Calculated properties

We ran BEEF-vdW on monoclinic Ni3Pt4Co2 in C2/m and found that its net magnetic moment is 0.80 μB/atom.
When the (10-10) surface of Cs2LiCrBr6 in P-3m1 (6.4 Å film) is calculated with PBEsol+SOC, the net magnetic moment is 0.30 μB/atom.
We ran DFT (PBEsol) on hexagonal Au2U(10-10) in P6/mmm (12.4 Å slab) (remark: not the ground state) and found that its net magnetic moment is 1.01 μB/atom.
We ran MS0 on a film, in (001) orientation, of AgPd6Fe2 (thickness t ≈ 8 Å (ordered-cell indices)) and found that its net magnetic moment is 0.99 μB/atom.
When the (100) surface of KH2MnPO5 in Pmn21 (5.7 Å film) is calculated with mTASK (remark: not the ground state), the net magnetic moment is 0.50 μB/atom.
We ran PBEsol+SOC on rhombohedral PrBa2SbO6(10-10) in R-3 (3.5 Å slab) and found that its net magnetic moment is 0.19 μB/atom.
We ran HSE06 hybrid DFT on cubic SnCr4S8(001) in F-43m (10.0 Å slab) and found that its net magnetic moment is 0.92 μB/atom.
When tetragonal Al5FeRu4 in P4/mmm is calculated with HSE06 hybrid DFT, the net magnetic moment is 0.28 μB/atom.